First-principles data

disilicon tritelluride (space group R-3m), same cell size and shape as Ge2Te3 by HSE06 => calculated bandgap energy 0.00 eV; vs experimental value: unstrained Si2Te3 (hexagonal, P-31c): band gap = 1.89 eV